Calculated properties

| crystal | symmetry | functional | remark | ΔE_mix vs. Cmmm Co₅Al₃ and Cmmm Ni₅Al₃ [meV per atom] |
|---|---|---|---|---|
| Co4NiAl3 | Cmmm | SOGGA11 | doubtful: it includes the strain energy of another functional's geometry | 9.552 |